Ge on Si's site near the interface of HfO2/SiO2 on Si(001), 2.5 Å into the amorphous SiO2 from interface 2, the first interface of SiO2 with HfO2, at a site bonded to 4 O | r²SCAN (remark: one site in one model; shallow levels aren't counted) | stable charge across the gap of Si 0.00 e